compound & symmetry & case & functional & remark & result & measured \\
\hline
CsScMnBr$_{6}$ & P312, No. 149 & (11-20)-oriented surface, 3.4 Å film & hybrid DFT (HSE06) & - & calculated band gap 4.04 eV & - \\
Te$_{3}$Se$_{8}$IO$_{3}$ & P1, No. 1 & far pair & hybrid DFT (HSE06) & - & calculated widest gap near the Fermi level 1.152 eV; calculated gap between filled and empty levels 1.152 eV & - \\
Ag$_{4}$Cu$_{5}$ & P3m1, No. 156 & - & SevenNet-l3i5 (machine-learned potential) & - & shear modulus (Hill average) 30.33 GPa; Young's modulus (Hill average) 83.53 GPa; elastic constant C11 170.1 GPa; elastic constant C12 99.28 GPa; elastic constant C13 77.90 GPa; elastic constant C33 170.8 GPa & - \\
UV2O6 & P-31m & (11-20) surface, 7.4 Å film & DFT (PBEsol) & doubtful & work function 4.43 eV & - \\
NiSn & - & (11-20) film, about 14 Å thick, with Ge for the outermost Sn & DFT (LDA) & - & density of states within about 0.2 eV of the Fermi level 0.571 states/eV per atom & - \\
Mg$_{7}$TiH$_{16}$ & Fm-3m, No. 225 & neutral point defect Ti$_\text{Mg}$ (site 2 of 2), 24-atom cell & r2SCAN+SOC & - & density of states within about 0.4 eV of the Fermi level 0.097 states/eV per atom; net spin moment of the cell 2.235 μB; largest spin moment on one atom 0.803 μB; largest orbital moment on one atom, in size 0.004 μB & - \\
SnS & P4/m, No. 83 & - & rVV10 & - & lattice constant a 10.85 Å; lattice constant c 3.929 Å & - \\
AlB$_{2}$ & P6/mmm, No. 191 & point defect Ti$_\text{Al}$, 1 in 24 & hybrid DFT (HSE06) & doubtful & substitution energy -2.80 eV & - \\
Sr$_{2}$AgCu$_{3}$Sb$_{4}$ & P-4m2, No. 115 & neutral point defect V$_\text{Sb}$ (site 1 of 3), 30-atom cell & TM & - & density of states within about 0.4 eV of the Fermi level 0.310 states/eV per atom & - \\
Al & - & (10-11) film, about 11 Å thick, with Cu for the outermost Al & DFT (r2SCAN) & - & density of states within about 0.2 eV of the Fermi level 0.355 states/eV per atom & - \\
ordered ScTe$_{0.5}$Se$_{0.5}$ & P-6m2, No. 187 & (11-20)-oriented surface, 5.8 Å film & WC & - & density of states within about 0.2 eV of the Fermi level 0.757 states/eV per atom & - \\
SbH$_{4}$I & P4/nmm, No. 129 & - & HSE06+BSE & - & refractive index at 589 nm with excitons 2.501 & - \\
Sr$_{2}$MgAg$_{4}$Ga$_{3}$ & P-4m2, No. 115 & - & optB88-vdW & - & density of states within about 0.4 eV of the Fermi level 0.512 states/eV per atom & - \\
AgInTe$_{2}$ & Pna2$_{1}$, No. 33 & (010)-oriented surface, 9.1 Å film & DFT (r2SCAN) & - & calculated band gap 1.54 eV & bulk AgInTe2 (I-42d): band gap = 0.99 eV (300 K, indirect, absorption) \\
ScTiCu$_{4}$Al$_{2}$ & P4/mmm, No. 123 & point defect Si$_\text{Al}$ (14-fold site), 1 in 8 & r2SCAN+SOC & - & substitution energy 0.51 eV & - \\
Cd$_{2}$AgInS$_{4}$ & Cm, No. 8 & - & hybrid DFT (HSE06) & - & formation energy -0.62 eV/atom & - \\
SrMg2Pt & Cmcm & (001) surface, 12.2 Å film & DFT (PBEsol) & - & surface energy 0.80 J/m2 & - \\
chalcopyrite AgGaS$_{2}$ & I-42d, No. 122 & point defect Pb$_\text{Ga}$, 1 in 16 & hybrid DFT (HSE06) & - & lattice constant a 5.786 Å; lattice constant c 10.57 Å; mean distance from the doped site to its 4 nearest neighbours 2.640 Å; change in volume per atom 1.631 % & - \\
Y$_{4}$InSe$_{3}$ & I4/mmm, No. 139 & point defect P$_\text{Se}$ (site 2 of 2), 1 in 15 & hybrid DFT (HSE06) & - & substitution energy 0.26 eV & - \\
ZrFe$_{6}$Ge$_{6}$ & P6/mmm, No. 191 & neutral point defect V$_\text{Ge}$ (site 2 of 3), 39-atom cell & optPBE-vdW & not the ground state & density of states within about 0.4 eV of the Fermi level 0.937 states/eV per atom; spin polarisation near the Fermi level -33.61 %; net spin moment of the cell 25.88 μB; largest spin moment on one atom 1.569 μB & - \\
Sc$_{3}$O & P6$_{3}$22, No. 182 & - & SevenNet-0 (machine-learned potential) & - & formation energy -1.50 eV/atom & - \\
shandite-type Pd$_{3}$Pb$_{2}$Se$_{2}$ & - & neutral point defect Pb$_\text{i}$, 28-atom cell & DFT (r2SCAN) & - & largest shift of a host atom 2.598 Å & - \\
Ba2Pt3AuGa4 & P-4m2 & - & rMS-RPBEl & - & density of states within about 0.4 eV of the Fermi level 0.538 states/eV per atom & - \\
Ti3CAsN & P-3m1 & P substituting for N, 1 in 8 & DFT (r2SCAN) & - & density of states within about 0.4 eV of the Fermi level 0.369 states/eV per atom & - \\